| compound | space group | case | functional | remark | intragranular κ_lat along the a axis (grain size 100 nm) [W/m-K] | lattice thermal conductivity along the b axis within a single 100 nm grain [W/m-K] | κL along c in a single 100 nm grain [W/m-K] |
|---|---|---|---|---|---|---|---|
| Ca4NF5 | Immm | at 600 K | r2SCAN | - | 3.1 | 1.9 | 1.6 |
| LaAs₂P | Pm | at T = 600 K | r2SCAN | metallic, and in good metals electrons carry most of the heat; the lattice part leaves out scattering by electrons, so may be too high | 1.7 | 2.9 | 1.8 |
| BaSr₂S₃ | P3̄m1 | at T = 600 K | r2SCAN+rVV10 | - | 2.1 | 2.1 | 1.8 |
| CaMoN₃ | C2/m | at T = 300 K | r2SCAN | - | 3.6 | 7.7 | 4.7 |